Computed values

Calculations on interstitial N transport along the Σ5 (210)[001] symmetric tilt grain boundary of CsCl-prototype NiAl with RPBE (remark: not checked against measurements) yield a defect formation energy at the boundary minus that of the same defect in bulk NiAl of -1.63 eV.